Computed values

Ta/N co-doped SrTiO3 perovskite (1 Ta replacing Ti and 1 N replacing O per 4 f.u.), most favorable arrangement found, cell and ions relaxed, space group P4, referred to pseudo-cubic axes a ≤ b ≤ c | GGA-PBEsol (remark: not checked against measurements) | lattice parameter a 3.890 Å | unit-cell dimension b 3.890 Å | c-axis length 3.993 Å | volume per formula unit 60.43 Å3 | average cation–anion–cation bond angle between linked octahedra 169.4 deg
dissociation of ZnI2⁻ into ZnI⁻ and I in the gas phase | ωB97M-V//ωB97X-D3(BJ) (remark: not checked against measurements) | ΔE of dissociation at 0 K 2.13 eV
hydrolytic cleavage of the silicon–oxygen bond of the SiO2 model compound Si(OH)3-OSiF3 by H2O in an aqueous medium, extra explicit H2O: 3, medium: pure water, mechanism: associative | ωB97M-V/SMD//B3LYP-D4 (remark: this method missed its lab check) | G_rel of the reactant complex (RC) at 25 °C, with the infinitely separated reactants set to zero 7.9 kJ mol⁻¹ | free energy of the Si–O bond-forming transition state TS1 relative to the isolated reactants at 25 °C 40.3 kJ mol⁻¹ | Gibbs energy change from the separated reactants to the first intermediate (adduct) at 25 °C 29.5 kJ mol⁻¹ | relative Gibbs energy of the adduct INT2 (25 °C, separated reactants as zero) 52.9 kJ mol⁻¹ | ΔG‡ for Si-O bond cleavage via TS3 measured from the separated reactants at 25 °C 73.5 kJ mol⁻¹ | relative free energy of the product complex (PC) at 25 °C, with the sum of the isolated reactants set to zero 23.0 kJ mol⁻¹
Rh(CH2CHCH2)(CO) adsorbed on Rh(111) | rev-vdW-DF2 | shortest Rh_ads–Rh_surf distance 2.50 Å | shortest interfacial C–Rh bond, adsorbate C to surface Rh 1.95 Å | longest intra-adsorbate Rh-C bond length 2.17 Å | C–C bond length in the adsorbate 1.42 Å | C–O bond length in the adsorbate 1.18 Å
β-Si3N4(0001) with 6.0 OH and 6.0 NH per nm², reaction C4H12NSi* + H2 → C4H13NSi + H* at a full inhibitor layer of bis(dimethylamino)dimethylsilane (bound by SiMe2(NMe2)2 + H* → SiC4H12N* + C2H7N; 2.0 per nm²), 1.50 nm² cell, gas at 10 Pa | transition-state theory on optB88-vdW//r²SCAN+rVV10 (remark: r2SCAN+rVV10 missed its lab check on layers' densities and losses; the slab has a lower form) | activation energy for reaction out of the adsorbed state from the Arrhenius equation at 250 °C 2.61 eV | log10(k/s⁻¹) from the adsorbed state at 250 °C -16.4 | log10 of the reverse rate constant in s⁻¹ at 250 °C -1.5 | EA (Arrhenius) for volatile product desorption at 250 °C 0.64 eV | log10 of the first-order rate constant for desorption of the gaseous product in s⁻¹ at 250 °C 10.6 | log10 of the reactive sticking coefficient at 250 °C -27.5
copper dialuminide (space group I4/mcm), point defect Mo_Cu, rich limits from the elemental reference phases or the onset of spontaneous vacancy formation, neglecting secondary compound phases | PBEsol on r²SCAN geometries (remark: not checked against measurements) | E_sol(Mo), Cu-rich, μ_Mo = E_bulk(Mo) 1.26 eV | E_sol(Mo), Al-rich, μ_Mo = E_bulk(Mo) 0.74 eV
NH* dissociation to H* and N* on δ-Ni2Si(100) with Ni termination (indexed with b < a < c) | RPBE//rev-vdW-DF2 (remark: not checked against measurements) | reaction energy for separately adsorbed reactants and products 0.67 eV
alpha-quartz silicon dioxide (space group P3221), C_O-Ge_Si associate, charge -1, spin 1/2, about C1 symmetry, nucleus: O with 2 Si at 1.61 to 1.62 Å, 3.53 Å from the atom with the most spin | HSE06 hybrid DFT | smallest-magnitude principal value of the ¹⁷O hyperfine tensor -2.45 MHz | ¹⁷O A-tensor eigenvalue of intermediate magnitude -2.49 MHz | oxygen-17 hyperfine interaction tensor eigenvalue farthest from zero -4.59 MHz | core contribution to the ¹⁷O Fermi contact term 0.35 MHz